Simulation summary

optB88-vdW on rev-vdW-DF2 geometries run on adsorbate-free Co(0001) surface, ordered monolayer of the sulfonic acid C6H6O3S (R-SO3H → RSO3* + ½ H2, R = phenyl), 4.76 molecules/nm², 2 per cell (remark: this kind of calculation missed its lab check; such changes were mostly too negative; noisy by about 0.05 eV) finished: change in work function on coating = -2.67 eV
optB88-vdW on rev-vdW-DF2 geometries run on bare AlN(10-10), ordered monolayer of the phosphonic acid C2H7O3P (R-PO(OH)2 → RPO3H* + H*, R = ethyl, H* on a surface anion), 2.59 molecules per nm², 2 per cell (remark: this kind of calculation missed its lab check; such changes were mostly too negative; protons moved, so the layer isn't quite the equation's product) finished: change in work function on coating (the step in the vacuum level, with no band bending) = 0.61 eV
r2SCAN+rVV10 on rev-vdW-DF2 geometries run on bare Pt(111), ordered monolayer of the thiol C10H5F17S (R-SH → RS* + ½ H2, R = 1H,1H,2H,2H-perfluorodecyl), 3.75 molecules per nm², 1 per cell (remark: this kind of calculation missed its lab check; such changes were mostly too negative) finished: change in work function on coating = -0.44 eV
r2SCAN+rVV10 on rev-vdW-DF2 geometries run on clean NiAl(110), ordered monolayer of the thiol C8H18S (R-SH → RS* + ½ H2, R = octyl), 4.33 molecules/nm², 1 per cell (remark: this kind of calculation missed its lab check; such changes were mostly too negative) finished: change in work function on coating = -1.42 eV
rev-vdW-DF2 run on clean RuAl(110), ordered monolayer of the alcohol C10H5F17O (R-OH → RO* + ½ H2, R = 1H,1H,2H,2H-perfluorodecyl), 2.66 molecules/nm², 1 per cell (remark: this kind of calculation missed its lab check; r2SCAN+rVV10's magnetism here may be an artefact; such changes were mostly too negative) finished: change in work function on coating = 0.26 eV
optB88-vdW on rev-vdW-DF2 geometries run on pristine (110) surface of rutile SnO2, ordered monolayer of the phosphonic acid C6H7O3P (R-PO(OH)2 → RPO3H* + H*, R = phenyl, H* on a surface anion), 4.66 molecules/nm², 2 per cell (remark: this kind of calculation missed its lab check; sensitive to the slab's thickness; such changes were mostly too negative; not every molecule is bonded to the surface; protons moved, so the layer isn't quite the equation's product) finished: change in work function on coating (the step in the vacuum level, with no band bending) = -2.41 eV
optB88-vdW on rev-vdW-DF2 geometries run on adsorbate-free Ni(111) surface, ordered monolayer of the thiol C11H25NS (R-SH → RS* + ½ H2, R = 11-aminoundecyl), 3.85 molecules/nm², 1 per cell (remark: this kind of calculation missed its lab check; such changes were mostly too negative; noisy by about 0.05 eV) finished: change in work function on coating = -2.37 eV
r2SCAN+rVV10 on rev-vdW-DF2 geometries run on adsorbate-free Pd(111) surface, ordered monolayer of the carboxylic acid C7H6O2 (R-COOH → RCOO* + ½ H2, R = phenyl), 3.81 molecules/nm², 2 per cell (remark: this kind of calculation missed its lab check; r2SCAN+rVV10's magnetism here may be an artefact; such changes were mostly too negative) finished: change in work function on coating = -1.36 eV